Computed values

With DFT-PBEsol, we obtain for MgBeHg2S4 (I-42m) an elastic tensor component C13 of 57.48 GPa, an elastic tensor component C33 of 79.55 GPa, an elastic tensor component C44 of 31.92 GPa, a ν (Hill average) of 0.347, a polycrystalline longitudinal sound velocity of 4.216 km/s and a polycrystalline transverse sound velocity of 2.041 km/s.

With DFT-PBEsol, we obtain for PdAuZn (I4mm) an elastic tensor component C13 of 161.6 GPa, an elastic tensor component C33 of 169.9 GPa, an elastic tensor component C44 of 72.89 GPa, a ν (Hill average) of 0.407, a polycrystalline longitudinal sound velocity of 3.910 km/s and a polycrystalline transverse sound velocity of 1.551 km/s.

Calculations on MgIrZn2 (I4/mmm) with hybrid DFT (HSE06) yield an elastic tensor component C13 of 109.5 GPa, an elastic tensor component C33 of 184.3 GPa, an elastic tensor component C44 of 86.11 GPa, a ν (Hill average) of 0.323, a polycrystalline longitudinal sound velocity of 4.474 km/s and a polycrystalline transverse sound velocity of 2.286 km/s.

With DFT-PBEsol, we obtain for B7N2P4As (R3m) an elastic tensor component C13 of 61.73 GPa, an elastic tensor component C33 of 494.4 GPa, an elastic tensor component C44 of 142.2 GPa, a ν (Hill average) of 0.217, an empirical Vickers hardness estimate of 19.61 GPa and a polycrystalline longitudinal sound velocity of 10.13 km/s.